wurtzite-type ZnO with cadmium substituted on 8.33% of the cation sites, film orientation (0001), +1% biaxial strain, single quasi-random Zn44Cd4O48 supercell, lowest unconstrained path located for switching 48 formula units
functional: HSE06 on r²SCAN+rVV10 geometries
remark: not checked against measurements
energy barrier for polarization reversal: 53.1 meV per formula unit

wurtzite AlN with Zn on 8.33% of the cation sites and Zr on 8.33% of the cation sites, (0001) film at +3% biaxial strain, one quasi-random Al40Zn4Zr4N48 cell, lowest unconstrained path found for polarization reversal in 48 formula units
functional: r²SCAN
remark: not checked against measurements
energy barrier for polarization reversal: 66.1 meV per formula unit

(Mg, Si)-codoped w-AlN with Mg on 8.33% and Si on 8.33% of cation sites, ε = +2% (biaxial), (0001) film, Al40Mg4Si4N48 SQS supercell, collective wurtzite-to-wurtzite inversion via the layered-hexagonal geometry
functional: r²SCAN
remark: not checked against measurements
energy barrier for polarization reversal: 284.3 meV per formula unit
energy of the switched state relative to the initial state, with the dopant sites unchanged: 2.2 meV per formula unit
spontaneous polarization P_s (half the switched charge along c): 125.8 μC/cm²

vacancy-compensated, anion-doped Pca2₁ ZrO2 with N on 3.12% of anion sites and 1.56% of O sites empty, Zr32O61N2 supercell of a (111) film at -2% biaxial strain, uniform switching path where polar and spacer layers trade places in function
functional: HSE06 on r²SCAN+rVV10 geometries
remark: not checked against measurements
energy barrier for polarization reversal: 48.0 meV per formula unit

polar orthorhombic (Pca21) HfO2 with Sn on 6.25% of the cation sites, (111) film at -2% biaxial strain, one quasi-random Hf30Sn2O64 cell, uniform polarization reversal with the polar and spacer layers swapping roles
functional: r²SCAN+rVV10
remark: not checked against measurements; another path to the same state is lower
energy barrier for polarization reversal: 69.4 meV per formula unit

Zn-substituted polar orthorhombic ZrO2 with Zn on 3.12% of cation sites and 1.56% of the O sites vacant to compensate it, film orientation (001), -2% biaxial strain, single quasi-random Zr31ZnO63 supercell, lowest unconstrained path located for switching 32 formula units
functional: PBEsol
remark: not checked against measurements; the path passes a structure below both polar states
energy barrier for polarization reversal: 24.9 meV per formula unit

(Li, Si)-codoped w-GaN with Li on 4.17% and Si on 8.33% of cation sites, unstressed, one Ga42Si4Li2N48 SQS, +P to −P along the lowest unconstrained path located, 48 f.u. switched
functional: r²SCAN
remark: not checked against measurements
energy barrier for polarization reversal: 105.7 meV per formula unit

polar orthorhombic (Pca21) Hf0.5Zr0.5O2 with Ga on 12.5% of the cation sites and compensating vacancies on 3.12% of the O sites, (111) film at 0% biaxial strain, one quasi-random Hf14Zr14Ga4O62 cell, uniform polarization reversal with oxygen crossing the cation planes, through Pbcm
functional: r²SCAN
remark: not checked against measurements; includes an atom's hop to another site
energy barrier for polarization reversal: 148.4 meV per formula unit
energy of the switched state relative to the initial state, with the dopant sites unchanged: 17.7 meV per formula unit
spontaneous polarization P_s (half the switched charge along c): 77.1 μC/cm²

wurtzite-structure Zn0.67Mg0.33O with 8.33% cation-site occupancy by gallium and 4.17% charge-compensating metal-site vacancies, zero stress, single Zn26Mg16Ga4O48 SQS, homogeneous polarization switching via the nonpolar h-BN-like phase
functional: PBEsol
remark: not checked against measurements
energy barrier for polarization reversal: 30.1 meV per formula unit
energy of the switched state relative to the initial state, with the dopant sites unchanged: 13.9 meV per formula unit

polar orthorhombic (Pca21) ZrO2 with Er on 6.25% of the cation sites and compensating vacancies on 1.56% of the O sites, (001) film at 0% biaxial strain, one quasi-random Zr30Er2O63 cell, uniform polarization reversal with oxygen crossing the cation planes, through Pbcm
functional: r²SCAN
remark: not checked against measurements
energy barrier for polarization reversal: 148.2 meV per formula unit
energy of the switched state relative to the initial state, with the dopant sites unchanged: 2.4 meV per formula unit
spontaneous polarization P_s (half the switched charge along c): 67.8 μC/cm²

polar orthorhombic (Pca21) Hf0.5Zr0.5O2 with Sc on 12.5% of the cation sites and Mo on 6.25% of the cation sites, stress-free, one SQS (Hf13Zr13Sc4Mo2O64), homogeneous switching, polar layers become spacers and spacers become polar
functional: r²SCAN+rVV10
remark: not checked against measurements; another path to the same state is lower
energy barrier for polarization reversal: 62.9 meV per formula unit

Ba-substituted polar orthorhombic Hf0.5Zr0.5O2 with Ba on 3.12% of cation sites and 1.56% of the O sites vacant to compensate it, film orientation (001), -2% biaxial strain, single quasi-random Zr16Hf15BaO63 supercell, lowest unconstrained path located for switching 32 formula units
functional: LDA
remark: not checked against measurements
energy barrier for polarization reversal: 30.7 meV per formula unit

(Be, Hf)-codoped w-AlN with Be on 8.33% and Hf on 8.33% of cation sites, zero stress, single Al40Be4Hf4N48 SQS, homogeneous polarization switching via the nonpolar h-BN-like phase
functional: PBEsol
remark: not checked against measurements
energy barrier for polarization reversal: 143.2 meV per formula unit
energy of the switched state relative to the initial state, with the dopant sites unchanged: -5.3 meV per formula unit
spontaneous polarization P_s (half the switched charge along c): 125.7 μC/cm²

(Zn, Hf)-codoped w-AlN with Zn on 16.7% and Hf on 16.7% of cation sites, ε = +3% (biaxial), (0001) film, Al32Zn8Hf8N48 SQS supercell, collective wurtzite-to-wurtzite inversion via the layered-hexagonal geometry
functional: HSE06 on r²SCAN+rVV10 geometries
remark: not checked against measurements
energy barrier for polarization reversal: 155.2 meV per formula unit

cation–anion codoped Pca2₁ Hf0.5Zr0.5O2 (La on 3.12% of cation sites, H on 1.56% of anion sites), fully relaxed, one Zr16Hf15LaO63H SQS, uniform shift-across (SA) switching path through Pbcm, O passing through the cation planes
functional: r²SCAN
remark: not checked against measurements
energy barrier for polarization reversal: 157.1 meV per formula unit
energy of the switched state relative to the initial state, with the dopant sites unchanged: 1.0 meV per formula unit
spontaneous polarization P_s (half the switched charge along c): 67.9 μC/cm²

Y-substituted polar orthorhombic Hf0.5Zr0.5O2 with Y on 12.5% of cation sites and 3.12% of the O sites vacant to compensate it, film orientation (111), 0% biaxial strain, single quasi-random Hf14Zr14Y4O62 supercell, lowest unconstrained path located for switching 32 formula units
functional: PBEsol
remark: not checked against measurements
energy barrier for polarization reversal: 61.3 meV per formula unit

polar orthorhombic (Pca21) Hf0.5Zr0.5O2 with Sc on 9.38% of the cation sites and V on 9.38% of the cation sites, zero stress, one Hf13Zr13Sc3V3O64 SQS supercell, coherent switching path through the t-phase
functional: r²SCAN
remark: not checked against measurements
energy barrier for polarization reversal: 38.9 meV per formula unit
energy of the switched state relative to the initial state, with the dopant sites unchanged: -3.2 meV per formula unit
spontaneous polarization P_s (half the switched charge along c): 41.6 μC/cm²

wurtzite Al0.75Sc0.25N with Si on 6.25% of the cation sites and compensating vacancies on 2.08% of the cation sites, (0001) film at +1% biaxial strain, one quasi-random Al32Sc12Si3N48 cell, lowest unconstrained path found for polarization reversal in 48 formula units
functional: HSE06 on r²SCAN+rVV10 geometries
remark: not checked against measurements
energy barrier for polarization reversal: 61.3 meV per formula unit

Sc-substituted polar orthorhombic Hf0.5Zr0.5O2 with Sc on 12.5% of cation sites and 3.12% of the O sites vacant to compensate it, (001) thin film, in-plane biaxial strain 0%, one Hf14Zr14Sc4O62 quasirandom supercell, homogeneous ferroelectric switching along the Pbcm path in which O²⁻ penetrates the cation planes
functional: LDA
remark: not checked against measurements
energy barrier for polarization reversal: 186.0 meV per formula unit
energy of the switched state relative to the initial state, with the dopant sites unchanged: 16.9 meV per formula unit
spontaneous polarization P_s (half the switched charge along c): 75.9 μC/cm²

vacancy-compensated, anion-doped Pca2₁ Hf0.5Zr0.5O2 with C on 1.56% of anion sites and 1.56% of O sites empty, unstressed, one Hf16Zr16CO62 SQS, +P to −P along the lowest unconstrained path located, 32 f.u. switched
functional: HSE06 on r²SCAN+rVV10 geometries
remark: not checked against measurements
energy barrier for polarization reversal: 29.1 meV per formula unit

polar orthorhombic (Pca21) ZrO2 with Sr on 6.25% of the cation sites and Nb on 12.5% of the cation sites, unstressed, one Zr26Nb4Sr2O64 SQS, +P to −P along the lowest unconstrained path located, 32 f.u. switched
functional: HSE06 on r²SCAN+rVV10 geometries
remark: not checked against measurements
energy barrier for polarization reversal: 11.8 meV per formula unit

(Ca, Ti)-codoped w-AlN with Ca on 16.7% and Ti on 16.7% of cation sites, film orientation (0001), -3% biaxial strain, single quasi-random Al32Ca8Ti8N48 supercell, lowest unconstrained path located for switching 48 formula units
functional: LDA
remark: not checked against measurements
energy barrier for polarization reversal: 62.4 meV per formula unit

polar orthorhombic (Pca21) Hf0.5Zr0.5O2 with Sr on 6.25% of the cation sites and Nb on 12.5% of the cation sites, zero stress, one Hf13Zr13Nb4Sr2O64 SQS supercell, coherent switching path through the t-phase
functional: PBEsol
remark: not checked against measurements; probably an upper bound
energy barrier for polarization reversal: 38.8 meV per formula unit

(Mg, Sn)-codoped w-AlN with Mg on 25% and Sn on 25% of cation sites, zero stress, single Al24Mg12Sn12N48 SQS, homogeneous polarization switching via the nonpolar h-BN-like phase
functional: PBEsol
remark: not checked against measurements
energy barrier for polarization reversal: 182.1 meV per formula unit
energy of the switched state relative to the initial state, with the dopant sites unchanged: 1.2 meV per formula unit
spontaneous polarization P_s (half the switched charge along c): 120.8 μC/cm²

polar orthorhombic (Pca21) Hf0.5Zr0.5O2 with Sr on 6.25% of the cation sites and compensating vacancies on 3.12% of the O sites, (001) film at 0% biaxial strain, one quasi-random Hf15Zr15Sr2O62 cell, uniform polarization reversal with the polar and spacer layers swapping roles
functional: r²SCAN
remark: not checked against measurements
energy barrier for polarization reversal: 57.9 meV per formula unit
energy of the switched state relative to the initial state, with the dopant sites unchanged: 50.1 meV per formula unit
spontaneous polarization P_s (half the switched charge along c): 39.9 μC/cm²

Ca-substituted polar orthorhombic Hf0.25Zr0.75O2 with Ca on 6.25% of cation sites and 3.12% of the O sites vacant to compensate it, unstressed, one Zr23Hf7Ca2O62 SQS, +P to −P along the lowest unconstrained path located, 32 f.u. switched
functional: HSE06 on r²SCAN+rVV10 geometries
remark: not checked against measurements
energy barrier for polarization reversal: 37.0 meV per formula unit

wurtzite-type GaN with indium substituted on 16.7% of the cation sites, film orientation (0001), -1% biaxial strain, single quasi-random Ga40In8N48 supercell, lowest unconstrained path located for switching 48 formula units
functional: LDA
remark: not checked against measurements
energy barrier for polarization reversal: 123.8 meV per formula unit

Mg-doped polar orthorhombic (Pca2_1) HfO2 with Mg on 3.12% of cation sites, compensating vacancies on 1.56% and uncompensated vacancies on 1.56% of the O sites, unstressed, one Hf31MgO62 SQS, +P to −P along the lowest unconstrained path located, 32 f.u. switched
functional: r²SCAN+rVV10
remark: not checked against measurements; may be too high; a path that begins at a vacancy wasn't tried
energy barrier for polarization reversal: 55.5 meV per formula unit

ZrO2:Ce (Pca2₁, Ce on 6.25% of cation sites), (111) thin film, in-plane biaxial strain +1%, one Zr30Ce2O64 quasirandom supercell, homogeneous ferroelectric switching along the polar/spacer layer-exchange path
functional: r²SCAN
remark: not checked against measurements
energy barrier for polarization reversal: 28.0 meV per formula unit
energy of the switched state relative to the initial state, with the dopant sites unchanged: 0.0 meV per formula unit
spontaneous polarization P_s (half the switched charge along c): 46.1 μC/cm²

polar orthorhombic (Pca21) ZrO2 with La on 6.25% of the cation sites and Nb on 6.25% of the cation sites, (001) film at +2% biaxial strain, one quasi-random Zr28La2Nb2O64 cell, uniform polarization reversal with oxygen crossing the cation planes, through Pbcm
functional: HSE06 on r²SCAN+rVV10 geometries
remark: not checked against measurements
energy barrier for polarization reversal: 179.9 meV per formula unit

polar orthorhombic (Pca21) ZrO2 with Y on 3.12% of the cation sites and V on 3.12% of the cation sites, unstressed, one Zr30YVO64 SQS, +P to −P along the lowest unconstrained path located, 32 f.u. switched
functional: r²SCAN+rVV10
remark: not checked against measurements
energy barrier for polarization reversal: 17.0 meV per formula unit

ferroelectric orthorhombic HfO2 (space group Pca21) with 1.56% of the anion sites occupied by N and 1.56% by F, Hf32O62NF cell at zero stress, coherent polarization reversal via the tetragonal structure
functional: r²SCAN+rVV10
remark: not checked against measurements
energy barrier for polarization reversal: 86.1 meV per formula unit
energy of the switched state relative to the initial state, with the dopant sites unchanged: 2.3 meV per formula unit
spontaneous polarization P_s (half the switched charge along c): 52.2 μC/cm²